Within HSE06 on r²SCAN geometries, an O atom (neighbours Ga at 1.83 Å (which has 4 O), Zn at 1.91 Å (4 O), In at 2.16 Å (5 O); 2.75 Å from the defect) at an O vacancy holding two H (charge +1; as two H on metals; the missing O was bonded to 1 In, 1 Ga and 2 Zn; nearest metals Ga at 1.7 Å, Zn at 1.9 Å, Zn at 2.3 Å, In at 2.8 Å and Zn at 3.5 Å) in amorphous In-Ga-Zn oxide (In:Ga:Zn = 1:3:2) (remark: a learned potential made the glass; this form is never the stable one in HSE06) is found to have an isotropic component of the ¹⁷O hyperfine tensor of -7.0 MHz, a principal ¹⁷O HFCC (smallest in magnitude) of -3.4 MHz, an intermediate-magnitude ¹⁷O A-tensor principal component of -3.5 MHz and a largest-magnitude ¹⁷O A-tensor principal component of -14.2 MHz. An O atom (neighbours Ga at 1.85 Å (which has 3 O), Ga at 1.89 Å (5 O), Zn at 1.94 Å (5 O); 3.2 Å from the defect) at an O vacancy holding one H (charge 0; as H on metal; the missing O was bonded to 1 In, 1 Ga and 2 Zn; nearest metals Ga at 1.8 Å, Zn at 2.1 Å, In at 2.4 Å, Zn at 2.5 Å and Ga at 3.5 Å) in a-InGaZnO4 cooled at a rate of 3 × 10¹² K/s was studied in r2SCAN (remark: not checked against measurements; a learned potential made the glass; it may ionize in a larger cell; this form is never the stable one in HSE06), where its isotropic component of the ¹⁷O hyperfine tensor equals -54.6 MHz, its principal ¹⁷O HFCC (smallest in magnitude) equals -42.7 MHz, its intermediate-magnitude ¹⁷O A-tensor principal component equals -43.0 MHz and its largest-magnitude ¹⁷O A-tensor principal component equals -78.0 MHz.